{"compound": "InSb₃P₂As₂", "space_group": "Cm", "method": "PET-OMAD-S (machine-learned potential)", "remark": "without LO-TO splitting", "top zone-centre optical mode [cm⁻¹]": 315}